DFT results

2H-MoS2 (P63/mmc) substitutionally doped with tin to 7.7×10²⁰ cm⁻³ (4.17% of the molybdenum sites), bulk layered crystal, periodic array of neutral dopants, at the undoped r2SCAN+rVV10 lattice, site symmetry mm2 by r²SCAN+rVV10 (remark: not checked against measurements; another form is close in energy, and other methods may prefer it) -> mean bond distance between the tin atom and its first neighbours 2.529 Å, d_min(Sn–NN) 2.516 Å, maximum nearest-neighbor (NN) distance d_max of Sn 2.554 Å, off-centre displacement of tin 0.03 Å, total moment μ_tot per dopant 1.95 Bohr magnetons, average distance from the original host atom to its nearest neighbors before substitution 2.405 Å